- monoclinic ordered Hg$_{0.2}$Mg$_{0.4}$Zn$_{0.4}$Se$_{0.2}$Te$_{0.8}$ [Cm]: HSE06 theoretical band gap 1.19 eV
- monoclinic BaGe$_2$Sb$_2$ [C2/m]: r2SCAN lattice constant a 7.519 Å, lattice constant b 4.358 Å, lattice constant c 9.628 Å, density 5.735 g/cm³, mean distance to the nearest neighbour 2.935 Å, mean distance from Ba to its 6 nearest neighbours 3.473 Å
- ScNb2B4 [Immm], (010) surface, 8.4 Å film: HSE06 (remark: doubtful: it includes the strain energy of another functional's geometry) surface energy 4.08 J/m2
- rhombohedral PtAgCu$_5$Al intermetallic [R3m], (11$\bar{2}$0) slab, thickness t = 8.3 Å: vdW-DF-C09 (remark: doubtful: it includes the strain energy of another functional's geometry) surface energy 1.92 J/m2
- tetragonal ZrNi$_4$P$_2$ (zirconium nickel phosphide) [P4$_2$/mnm], (001) slab, thickness t = 3.5 Å: HSE06 (remark: doubtful: it includes the strain energy of another functional's geometry) surface energy 2.02 J/m2
- tetragonal RuSn$_2$ intermetallic [I4/mcm], arsenic-for-tin substitution, substituted fraction x = 1/16: r²SCAN+SOC (remark: doubtful: it includes the strain energy of another functional's geometry) substitution energy 0.00 eV
- B2CS [I-42d]: r2SCAN theoretical widest gap near the Fermi level 1.621 eV, theoretical gap between filled and empty levels 1.621 eV
- Sn2GeSi [Cm], neutral Ge vacancy (next to 4 Sn), 24-atom cell, from the pure elements: PBEsol defect formation energy 1.45 eV
- MgIrZn2 [I-4m2], (100) surface, 5.6 Å film: TM (remark: doubtful: it includes the strain energy of another functional's geometry) surface energy 1.77 J/m2
- Li4BaBiSb [P2/m]: PET-OMAD-S+D3(BJ) (machine-learned potential) bulk modulus 30 GPa
- orthorhombic Zn$_2$HfO$_4$ (zinc hafnium oxide) [Imma], neutral vacancy on the oxygen sublattice (next to 2 Hf and 2 Zn), 28-atom supercell: GW (G0W0 from PBE) theoretical widest gap near the Fermi level 3.469 eV, theoretical gap between filled and empty levels 3.469 eV
- triclinic ordered Ga$_{1.5}$Al$_{0.5}$NP [P1]: PBEsol (remark: doubtful: it relaxed to a cell whose proportions differ from the given one's by over 8%) volume 15.2 Å³/atom
- monoclinic BaZrWN$_4$ (barium zirconium tungsten nitride) [P2$_1$/m]: r²SCAN+SOC (remark: doubtful) hole mass (harmonic mean over directions) 1.578 m_e
- cubic TaKO$_3$, cadmium-for-potassium substitution, substituted fraction x = 1/8: r2SCAN lattice constant a 3.993 Å, mean distance from the doped site to its 12 nearest neighbours 2.766 Å, change in volume per atom -0.182 %
- Si5C [Cm]: r2SCAN lattice constant a 11.76 Å, lattice constant b 3.581 Å, lattice constant c 10.23 Å
- monoclinic ordered In$_{0.5}$Ga$_{0.5}$S$_{0.5}$Se$_{0.5}$ [Cm], isolated sheet, 3 monolayers: r²SCAN+D4 (remark: doubtful) ionization energy 5.71 eV
- trigonal TiHf$_2$CN$_2$ [P$\bar{3}$m1], neutral nitrogen on the carbon site, 24-site supercell, all Δμ = 0 relative to the elemental phases: PBEsol defect formation energy -2.03 eV
- tetragonal ordered Ba$_{0.8}$Sr$_{0.2}$Zn [P4/mmm]: PET-OMAD-S (machine-learned potential) energy of formation -0.12 eV/atom
- trigonal Ti$_3$Ta$_4$NbC$_4$ (titanium tantalum niobium carbide) [P3m1]: MACE-MPA-0 (machine-learned potential) bulk modulus 216 GPa
- orthorhombic ordered Hg$_{0.4}$Zn$_{0.6}$Se [Imm2]: Stillinger-Weber (force field) (remark: without LO-TO splitting) top optical phonon 322 cm-1
- tetragonal MgAuZn$_2$ intermetallic [I$\bar{4}$m2], (100) slab, thickness t = 8.1 Å: rev-vdW-DF2 (remark: doubtful) density of states within about 0.2 eV of the Fermi level 0.320 states/eV per atom
- Sr2Pd2Zn3 [C2/m]: PBEsol elastic Debye temperature 239.3 K
- hexagonal Zr$_6$CuBi$_2$ intermetallic [P$\bar{6}$2m]: r2SCAN density of states within about 0.4 eV of the Fermi level 0.746 states/eV per atom
- monoclinic Ag$_9$Cu intermetallic [P2/m]: MS-B86bl (remark: doubtful: it includes the strain energy of another functional's geometry) energy of formation 0.03 eV/atom